DFT results

Task: estimate the ωB97X-D3(BJ) result for the transition state of the gas-phase protolysis Pt(MeCp)(CH3)3 + HN(CH3)2 → Pt(N(CH3)2)(MeCp)(CH3)2 + CH4 (singlet path).
Answer: abs(ν_imag) 1468 cm⁻¹ and overall charge on the first reactant's atoms by Hirshfeld (stockholder) partitioning 0.04 e

Q: What does LC-ωPBE give for a Si dangling bond (backed by three Si) near the interface of HfSiO4 on Si(001) (0.6 Å into the Si from interface 1, the upper (001) face of Si against HfSiO4, total charge 0, reaction: Si• + H2O → Si-OH + H) (remark: one path at one site in one model; the released atom ends up bonded, not free; an end point may not be fully relaxed; more than one step, with one saddle converged; the path dips below its end; the products have a lower arrangement; not checked against measurements)?
A: The backward barrier is 0.78 eV.

Q: What does vdW-DF2 give for O2 adsorbed on bare RuAl(110) (coverage 1.00 per nm², intact) (remark: the same calculation in r2SCAN+rVV10 missed its lab check; at best metastable, as a reacted form is lower in r2SCAN+rVV10)?
A: The E_slab+ads − E_slab − E_ads,free is -2.08 eV.

Q: What does RPBE//rev-vdW-DF2 give for C2H6(a) → C2H5(a) + H(a) on IrAl(110)-Al/Ir (remark: the reactant is unbound in this method, so this means little)?
A: The intrinsic activation energy of the surface step, from the adsorbed reactant is 0.88 eV.

Q: What does transition-state theory on r²SCAN+rVV10 give for Cu adatom on Cu(1 ML)/Ir(111), pseudomorphic (remark: not checked against measurements; the added element's arrangement is assumed)?
A: The single-path hopping rate in the most favorable direction at 25 °C is 3.9e+10 s⁻¹ and the single-path hopping rate in the most favorable direction at 100 °C is 8.8e+10 s⁻¹.

Task: estimate the ωB97M-V/C-PCM//B3LYP-D4 result for H3PO4-induced Si–O bond scission in Si(CH3)(OH)2–OSi(OH)3 (low-k OSG cluster model) in water (3 further explicit waters, etchant at 1 mol/L, associative path) (remark: this method missed its lab check).
Answer: Gibbs free energy of association of the separated reactants into the reactant complex at 25 °C 22.5 kJ mol⁻¹, Gibbs free energy of the intermediate (adduct) relative to the separated reactants at 25 °C 75.6 kJ mol⁻¹, free-energy change from the separated reactants to the second transition state (Si–O bond scission accompanied by hydrogen transfer) at 25 °C 89.0 kJ mol⁻¹ and Gibbs free energy of the product complex relative to the separated reactants at 25 °C 15.4 kJ mol⁻¹

Q: What does PBE0-D3(BJ) give for the gas-phase reaction CoHF → Co + HF (remark: not checked against measurements)?
A: The ΔH‡_298K for a single step is 214.5 kJ mol⁻¹ and the Δ‡S (one step, 298 K, 1 bar) is 17 J/(mol K).

Task: estimate the PBEsol + Boltzmann transport result for P21/m AuAl(010) with a flat, clean surface (primitive surface cell, cell with β = 92°) (remark: the same calculation in r2SCAN missed its lab check on pure metals).
Answer: complement of the specularity parameter, 1 - p (0 for specular scattering) 0.238, direction-averaged (ρ − ρ_bulk)·d per surface of a thick film 4.78 μΩ cm nm, surface-scattering contribution to the resistivity–thickness product per surface, thick-film limit, current along [100] 6.91 μΩ cm nm, added resistivity times thickness per surface of a thick film (current perpendicular to [100]) 2.63 μΩ cm nm, degree of diffuse electron scattering 1 - p without relaxation (0 when purely specular) 0.234 and (ρ_film − ρ0)·t/2 for a thick film with two identical, totally diffuse surfaces 20.07 μΩ cm nm